Computed values

| Compound | Symmetry | System | Theory | Result |
|---|---|---|---|---|
| rhombohedral Sc₈HfN₆ | R3̄, no. 148 | (21̄1̄6) face | r²SCAN | vacuum work function 2.55 eV |
| tetragonal AgSn₄Se₅ | I4/m, no. 87 | - | Ziman's formula (on r²SCAN's electron-phonon coupling, with PBEsol's spin-orbit correction) | (1/ρ)(dρ/dT) of the phonon-limited resistivity at 300 K in r2SCAN with any SOC correction 0.341 % per K |